crystal & space group & method & result \\
\hline
orthorhombic-I hafnium oxide & - & r2SCAN & band edge's slope at 300 K (conduction edge at a fixed lattice) -0.18 meV/K; band edge's zero point shift (conduction edge at a fixed lattice) -210 meV; band edge's shift at 300 K (conduction edge at a fixed lattice) -233 meV \\
W2AcTmN6 & C2/c & r2SCAN & band edge's slope at 300 K (valence edge at a fixed lattice) 0.18 meV/K; band edge's zero point shift (valence edge at a fixed lattice) 108 meV; band edge's shift at 300 K (valence edge at a fixed lattice) 142 meV \\
GaRaSiH & P3m1 & r2SCAN & band edge's slope at 300 K (valence edge at a fixed lattice) 0.15 meV/K; band edge's zero point shift (valence edge at a fixed lattice) 38 meV; band edge's shift at 300 K (valence edge at a fixed lattice) 67 meV \\
HgMgSeS & R3m & r2SCAN & band edge's slope at 300 K (conduction edge at a fixed lattice) 0.03 meV/K; band edge's zero point shift (conduction edge at a fixed lattice) -24 meV; band edge's shift at 300 K (conduction edge at a fixed lattice) -9 meV \\